DFT results

baddeleyite-type hafnium(IV) oxide, calcium-niobium pair (Ca_Hf–Nb_Hf) / hybrid DFT (HSE06) (remark: the host may rearrange around Ca_Hf–Nb_Hf(+1)) / metastable (1+/0) level relative to the valence band maximum: 1.22 eV / metastable (1+/0) level's depth below the conduction band minimum: 4.46 eV